DFT results

compound  space group  method  remark  energy of formation [eV/atom]
ScAlAs2  P4/mmm  r2SCAN  -  -0.86
ZnPbPAs  R3m  WC  doubtful: it includes the strain energy of another functional's geometry  0.06
Cd5HgSTe5  Cm  PBE  doubtful: it includes the strain energy of another functional's geometry  -0.42
ScInGeS  P3m1  PBE+D3(BJ)  -  -0.71
ordered BaSe0.75S1.25  P1  r2SCAN  -  -1.66
Pb2CdF6  I4/mmm  SevenNet-0 (machine-learned potential)  -  -2.20
MnCoNi2  F-43m  AM05  -  0.11
Pb2HfZrO6  I4mm  PBE  doubtful: it includes the strain energy of another functional's geometry  -2.55
Zr3HfO8  R-3m  rSCAN  doubtful: it includes the strain energy of another functional's geometry  -3.79
InBN2  P3m1  PBE  -  0.19
ZrGeSiO6  P2  PBE  -  -2.54
VTaCSi  R3m  PBE  -  -0.41